1. scheelite SrWO4: DFT-r2SCAN volume 14.7 Å³ per atom
2. Fr2Ga2As2O [C2/m]: DFT-HSE06 lattice constant a 12.36 Å, lattice constant b 4.151 Å, lattice constant c 8.820 Å, density 6.385 g/cm³, mean distance to the nearest neighbour 2.478 Å, β of the conventional cell 120.3 °
3. MgZr3Pt2CuAl2 [Amm2]: DFT (LDA) density of states within about 0.2 eV of the Fermi level 0.412 states/eV per atom
4. Hf2SnS2Se4 [P3m1], +1.5% biaxial strain in the (0001) plane: r2SCAN+D3(BJ) volume 25.1 Å³ per atom